First-principles data

Calculations on GeSi3 (P2/m) ((100) in-plane biaxial strain of -0.8%) with GFN1-xTB (tight binding) yield a minimum optical phonon frequency ω_min at the Γ point (imaginary modes negative) of 70.11 cm-1.